Calculated properties

Within r2SCAN on HSE06 geometries, a scandium-for-hafnium substitution adjacent to a nitrogen-for-oxygen substitution (Sc_Hf–N_O) in hafnium oxide (HfO2) in Pca21, orthorhombic (+1 charge state, spin-1/2, at the O site with 3 Hf neighbors at an average distance of 2.10 Å, near-C1 symmetry) (remark: the electron may be partly the host's own) is found to have a spin population summed over all Hf atoms of 0.01 electrons, a spin population summed over all N atoms of 0.76 electrons, a spin population summed over all O atoms of 0.23 electrons and a spin population summed over all Sc atoms of 0.00 electrons.